DFT results

Compound & Case & Theory & Remark & Change in adsorption energy relative to the clean surface (positive = weaker binding) [eV] \\
\hline
MoO$_2$Br$_2$ on CH$_3$/Mo(321) at a precoverage of 7.2 CH$_3$/nm² & 1.11 nm² surface supercell & rev-vdW-DF2 & this method missed its lab check on clean surfaces; the layer rearranges into a higher form than its reference, and a lower one may exist; an adsorbed state may be short-lived; it may split as it lands; the search may have missed a lower arrangement of the layer & 2.83 \\
HCO on C$_2$H$_5$/Ru(0001) at a precoverage of 4.9 C$_2$H$_5$/nm² & 1.02 nm² surface supercell & RPBE//rev-vdW-DF2 & the same calculation in rev-vdW-DF2 missed its lab check on clean surfaces; an adsorbed state may be short-lived; the layer has a lower arrangement that the search missed; the search may have missed a lower arrangement of the layer & 0.28 \\
Rh(acac)(cod) adsorbed on Rh(111) precovered with 23.5 B per nm² & 1.57 nm² cell, acac: acetylacetonate, cod: 1,5-cyclooctadiene & rev-vdW-DF2 & this method missed its lab check on clean surfaces; the surface itself rearranges; an adsorbed state may be short-lived; the layer has a lower arrangement that the search missed; the search may have missed a lower arrangement of the layer; it binds differently on the clean surface & 0.05 \\